- monoclinic HfO2, C–Sn defect pair (C_O–Sn_Hf), ground-state configuration in each charge state: DD-r2SCAN (remark: not checked against measurements) V_rel (q = +4, E_F = VBM) 10.8 Å3, relaxation volume for q = +4, E_F at the CBM 15.8 Å3, sensitivity of the defect formation energy to biaxial tensile strain in the (001) plane, charge state +4, electron chemical potential at the VBM -103 meV/%, first derivative of the defect formation energy with respect to tensile strain, [100] uniaxial stress, q = +4, Fermi level pinned at the top of the valence band 95 meV/%
- Rh1 Si1 (Pnma, orthorhombic), Mg diffusion by exchange with a vacancy, Si-site species + V_Si pair, cell setting b < a < c, chemical-potential range cut off by elemental precipitation or spontaneous vacancies, stability against other compounds not imposed: optB86b-vdW on r2SCAN geometries (remark: the same calculation in r2SCAN missed its lab check; diffusion in real samples may be far faster) diffusion activation energy at the equilibrium vacancy concentration under Rh-rich conditions 2.24 eV, diffusion activation energy at the equilibrium vacancy concentration under Si-rich conditions 3.81 eV
- 2H-WSe2 (P63/mmc) with a substitutional Os_W density of 6.7×10²⁰ cm⁻³ (4.17% of the W sublattice), bulk vdW solid, neutral dopant array, undoped-host lattice parameters from r2SCAN+rVV10, site point group mm2, SOC off: HSE06 on r2SCAN+rVV10 geometries (remark: not checked against measurements) calculated E_g (undoped host) 1.497 eV
- aqueous-phase [Ru(SO4)(OH)(H2O)4]−, octahedral, singlet, ligand bound by 1 sulfuryl O; ligand, in any protonation state: sulfate: ωB97M-V/SMD//B3LYP-D4 with 12 explicit outer waters Σq_IAO(outer H2O) -0.21 e
- ordered Hf0.5Zr0.5O2 (Pc, monoclinic), C–H defect pair (C_O–H_i), 2Hf+2Zr-coordinated O site (mean 2.19 Å), net spin polarization 1 μB in the 0 charge state and 0 μB in the -1 charge state, 0 state taken in its metastable configuration: r2SCAN (remark: one charge is never the lowest (negative U); the host also self-traps holes; such energies were too low in their lab check) vertical emission energy for radiative hole capture at charge state -1 0.84 eV, vertical hole photoionization energy of the defect in charge state 0 2.81 eV
- orthorhombic antipolar Hf0.5Zr0.5O2 (space group No. 61, Pbca) containing titanium on 12.5% of its cation sites, coherent with the (111) plane of the polar phase at -2% biaxial strain, in its own most stable orientation, one SQS supercell (Hf14Zr14Ti4O64): r2SCAN (remark: not checked against measurements) calculated bandgap (counting any defect levels) 3.4 eV
- solid C15H30N3S6Sb (SMILES CCN(CC)C(=S)[S][Sb]([S]C(=S)N(CC)CC)[S]C(=S)N(CC)CC), ordered model of a disordered molecular solid, P21/c symmetry, primitive-cell Z = 4: r2SCAN+rVV10//rev-vdW-DF2 (remark: the same calculation in rev-vdW-DF2 missed its lab check on differences between like compounds) ΔH_sub(298 K) 196.4 kJ mol⁻¹
- α-cristobalite SiO2(101) with a single-silanol density of 4.9 nm⁻², band of the rock of CH3 bonded to Si (mixed with the antisymmetric Si-C stretch of CH3 bonded to Si; the 2nd highest in wavenumber of 3 such; 2 modes per cell) at the reacting site before the step O-SiMe3* + ZnEt2 → O-ZnEt* + SiMe3Et (earlier: SiMe3(NMe2) binds at O-H and loses NMe2 as HNMe2), simulation cell of 1.6 nm²: r2SCAN+rVV10 (remark: such values missed their lab check in r2SCAN+rVV10) ω_harm (lowest mode of the band) 758 cm⁻¹, ω_harm (highest mode of the band) 767 cm⁻¹
- a-In-Zn-O (cation ratio In:Zn = 5:1), O atom (bonded to 3 In and 1 Zn; to 4 In without the defect; 3.19 Å from the defect) at an O vacancy holding two H (charge 0; as two H on metals; the missing O was bonded to 3 In; nearest metals In at 1.8 Å, In at 2.3 Å, In at 2.4 Å, In at 3.1 Å and In at 3.3 Å): r2SCAN (remark: not checked against measurements; a learned potential made the glass; with the core hole its sign may differ) initial-state O 1s binding energy relative to the average for oxygen in the defect-free film 0.23 eV, initial-state O 1s core-level binding energy shift relative to the same atom in the defect-free structure -0.06 eV
- cubic SrTiO3 (Pm-3m), interstitial Pt: r2SCAN with HSE06 band edges (remark: a lower state may be missing; a charge may not be stable; such peaks were too low in GaN) E_em (radiative e⁻ capture, initial charge +3) 1.85 eV
- 2-atom rhenium cluster on the bare (110) surface of rutile TiO2, lowest-energy geometry found, no chemical reaction with the support: rev-vdW-DF2 (remark: the same calculation in r2SCAN+rVV10 missed its lab check; rests on an intact structure that is metastable against reacting with the surface; depends on the slab's thickness) energy gain per atom on clustering of isolated adatoms (positive if clustering is favourable) 1.35 eV, detachment energy of one atom to an isolated adatom 2.69 eV
- gas-phase dissociative ionization e⁻ + TiH(iPr)3 → TiH(iPr)2⁺ + iPr + 2 e⁻: ωB97M-V//ωB97X-D3(BJ) (remark: not checked against measurements) reaction threshold energy from thermochemistry at 0 K 7.95 eV
- the aqueous oxidation of the Si-Si bond of Si(OH)F-Si on an edge of a ten-atom cage cut from silicon and capped with H, as on a (100) face (a cluster model of silicon) by H2O2 with HF, 3 further explicit waters, etchant at 1 mol/L, its parts already together, multistep oxidation: LC-ωPBE-D3(BJ)/SMD//B3LYP-D4 (remark: this method missed its lab check) overall free-energy barrier ΔG‡ (25 °C, largest climb from the reactants or any earlier minimum) 75.4 kJ mol⁻¹, base-10 logarithm of the per-bond Eyring rate in s⁻¹ at 25 °C and a pre-associated etchant concentration of 1 mol L⁻¹ -0.4
- N2O on iridium(111) with a Me-amd precoverage of 2.5 per nm², 1.61 nm² cell, Me-amd: N,N'-dimethylacetamidinate: optB88-vdW//rev-vdW-DF2 (remark: the same calculation in rev-vdW-DF2 missed its lab check on clean surfaces) E_ads (negative if bound) -1.14 eV
- an intermediate of the gas-phase ligand exchange TaBr5 + Al(N(CH3)2)3 → Ta(N(CH3)2)Br4 + Al(N(CH3)2)2Br, singlet, with both the old and the new bonds: ωB97X-D3(BJ) Al–Br separation for the bond created by the reaction 2.43 Å, Mayer bond order of the Al–Br bond formed in the reaction 0.60
- gaseous Ag(CO), name: carbonylsilver: binary-encounter-Bethe (BEB) theory on G0W0 levels//ωB97X-D3(BJ) (remark: not checked against measurements) peak electron-impact TICS 9.18 Å², electron energy at the peak of the ionisation cross section 81 eV
- a-Ga-Zn-O (cation ratio Ga:Zn = 2:1), Ga atom (bonded to 4 O; 2.96 Å from the defect) at interstitial H (charge -1; as H on metal; nearest metals Ga at 1.6 Å, Ga at 2.5 Å, Ga at 2.9 Å, Ga at 3.0 Å and Ga at 3.2 Å): r2SCAN (remark: such values missed their lab check; a learned potential made the glass; usually not the lowest form at this charge) C_Q(⁷¹Ga) -18.8 MHz, EFG tensor asymmetry 0.31
- Ba+Ta co-substituted ZrO2 with the tetragonal P42/nmc structure (cation-site fractions: 6.25% Ba, 12.5% Ta), fully relaxed, single Zr26Ta4Ba2O64 SQS: r2SCAN+rVV10 (remark: not checked against measurements; the tetragonal cell is distorted, and is tetragonal only on average) tr(ε_∞)/3 5.11
- clean (0001) surface of ruthenium, band of the W-C stretch of C bonded to O and W (2 modes per cell) at the reacting site before the step W(CO)5* → W(CO)4* + CO* (earlier: W(CO)6 dissociates at its bond to CO), simulation cell of 1.0 nm²: r2SCAN+rVV10 mean length of the bonds involved in the stretch 2.050 Å, interatomic force constant along the bond axis, from the Cartesian Hessian 7.5 eV/Å², share of the assigned vibration in the band 42 %
- amorphous InGaZnO_x (In/Ga/Zn molar ratio 10/1/1), O atom (bonded to 2 In and 1 Ga; 2.96 Å from the defect) at an O vacancy holding two H (charge 0; as two H on metals; the missing O was bonded to 2 In and 1 Ga; nearest metals In at 1.8 Å, In at 2.1 Å, Ga at 2.9 Å, In at 3.2 Å and In at 3.5 Å): LAK on r2SCAN geometries (remark: such values missed their lab check; a learned potential made the glass) ¹⁷O quadrupole coupling C_Q (eQV_zz/h) 4.90 MHz
- initially bare GaAs(110), after adsorbing 6.7 HBr per nm², 1.35 nm² cell: r2SCAN+rVV10 (remark: a rebuilt layer, which a real surface needn't reach) q_Br from Bader charge analysis, averaged over added Br with 1 Ga in the first coordination shell -0.53 e, mean Br-Ga bond length for added Br bonded to 1 Ga 2.316 Å
- bare NiSi(010), in the setting Pnma, whose b is the shortest axis, C atom (bonded to 3 H and B, and to Ni of the surface) of intact adsorbed BMe3, coverage 0.89 per nm²: RPBE ΔSCF on r2SCAN+rVV10 geometries (remark: its lab check passed, but had no case like this; the thin slab distorts; the surface is metastable, as it has a lower form) C 1s core-level binding energy relative to E_F (calibrated against one experimental peak) 284.09 eV
- F⁻-induced Si–Sn bond scission in the SiGeSn model cluster SiH2(OH)-SnH3 in water, 3 additional explicit H₂O, etchant at 1 mol L⁻¹, associative reaction path: r2SCAN-D4/SMD//B3LYP-D4 (remark: this method missed its lab check) Gibbs free energy of the reactant complex relative to the separated reactants at 25 °C 16.2 kJ mol⁻¹, ΔG(INT1, adduct) at 25 °C relative to separated reactants 27.8 kJ mol⁻¹, free energy of intermediate 2, with the bond cleaved and a new group on the centre, relative to the isolated reactants at 25 °C -22.7 kJ mol⁻¹, Gibbs free energy change at 25 °C from the isolated reactants to the third transition state (transfer of hydrogen) 1.2 kJ mol⁻¹, relative Gibbs energy of the post-reaction complex (25 °C, separated reactants as zero) -49.3 kJ mol⁻¹
- C (Fd-3m, cubic), Al–Be defect pair (Al_C–Be_C), ground-state configuration in each charge state: r2SCAN V_rel (q = -1, E_F = VBM) 10.1 Å3, relaxation volume for q = -1, E_F at the CBM 9.3 Å3, sensitivity of the defect formation energy to biaxial tensile strain in the (001) plane, charge state -1, electron chemical potential at the VBM -507 meV/%, lowest slope of formation energy vs. tensile strain among defect orientations, uniaxial stress along [110], charge -1, Fermi level at the valence band maximum -359 meV/%, max ∂E_form/∂ε for [110] uniaxial stress, tension positive, maximum taken over orientations, charge state q = -1, ε_F = VBM -141 meV/%
- Ge(100)-(2×1):H with H–Ge–Ge–H dimers, Cl atom (bonded to Ge of the surface; one of 2 alike) of reacted Cl2 (split into 2 × Cl (on Ge)), adsorbate coverage of 0.78 per nm²: r2SCAN+rVV10 (remark: other products may be lower) Cl–Ge bond length to the surface 2.19 Å, vertical distance above the highest heavy atom of the adsorbate-free surface 1.4 Å
- a-In-Zn-O (cation ratio In:Zn = 1:5), O atom (neighbours Zn at 1.96 Å (which has 4 O), Zn at 1.97 Å (4 O), Zn at 2.02 Å (5 O), In at 2.14 Å (6 O)), pristine structure from quench run 5: r2SCAN ΔSCF (remark: not checked against measurements; a learned potential made the glass) ΔBE(O 1s) relative to the O mean in the defect-free film -0.13 eV
- formation of WOF3 and SiH3F from WOF4 and SiH3 via gas-phase abstraction: transition-state theory with Eckart tunneling on CCSD(T)//ωB97X-D3(BJ) (remark: not checked against measurements; a lower saddle may exist; strong spin-orbit coupling is left out; its basis overbinds saddles with such heavy atoms, so the barrier is probably too low) log10 of the high-pressure-limit rate constant (cm³ molecule⁻¹ s⁻¹) at 100 °C -17.6, log10 of the high-pressure-limit rate constant (cm³ molecule⁻¹ s⁻¹) at 200 °C -16.7, log10 of the high-pressure-limit rate constant (cm³ molecule⁻¹ s⁻¹) at 300 °C -16.0, log10 of the high-pressure-limit rate constant (cm³ molecule⁻¹ s⁻¹) at 400 °C -15.6
- a-Ga-Zn-O (cation ratio Ga:Zn = 1:2), O atom (neighbours Ga at 1.86 Å (which has 4 O), Ga at 1.90 Å (5 O), Zn at 1.96 Å (4 O); 3.1 Å from the defect) at an O vacancy holding two H (charge 0; as two H on metals; the missing O was bonded to 4 Zn; nearest metals Zn at 1.6 Å, Zn at 1.8 Å, Zn at 2.3 Å, Zn at 2.6 Å and Zn at 3.4 Å): HSE06 ΔSCF on r2SCAN geometries (remark: not checked against measurements; a learned potential made the glass) ΔBE(O 1s) relative to the O mean in the defect-free film -0.47 eV
- N1 Nb1 (Fm-3m, cubic), [1-10] shear on (110) at fixed hydrostatic p = 4 GPa, other σ_ij relaxed, σ and ε taken with respect to the unsheared state at p: PBEsol (remark: not checked against measurements; in r2SCAN the structure is unstable, or nearly so, even before it's strained; earlier instabilities weren't tested) theoretical strength in shear τ_th (first local maximum of the Cauchy stress) 29.9 GPa, engineering shear strain γ_m corresponding to the stress maximum 17.5 %
- amorphous InGaZnO_x (In/Ga/Zn molar ratio 4/1/1), O atom (bonded to 3 In; 3.34 Å from the defect) at interstitial H (charge -1; as H on metal; nearest metals Zn at 1.7 Å, In at 1.9 Å, In at 3.1 Å, Zn at 3.2 Å and In at 3.2 Å): LAK on r2SCAN geometries (remark: such values missed their lab check; a learned potential made the glass; usually not the lowest form at this charge) ¹⁷O quadrupole coupling C_Q (eQV_zz/h) 3.09 MHz
- clean GaP(110), etch step *Ga + *PH2 + HBr(g) → *Ga-Br + PH3(g) (HBr turning PH2 into PH3; once the site has reacted with 2 HBr), cell area 1.25 nm²: ωB97M-V//r2SCAN+rVV10 (remark: not checked against measurements; a higher saddle may lie on the way; the saddle covers only a later part of the step; the saddle covers only part of the step) E_a,rev (from the adsorbed products) 0.96 eV
- W diffusion along the coincidence interface of Mo(110) with β-Si3N4(0001), matched at 15:2 surface cells, rotated by 19.5°, Si3N4 strained by 3.6% and 1.5%: PBEsol (remark: the same calculation in r2SCAN missed its lab check; an idealized interface) substitutional tungsten energy relative to the most stable tungsten state there 0.00 eV, relative stability of the W_Mo–V_Mo pair (energy above the most stable W state there) 1.05 eV, relative stability of the W interstitial/interstitialcy (energy above the lowest-energy W state there) 0.98 eV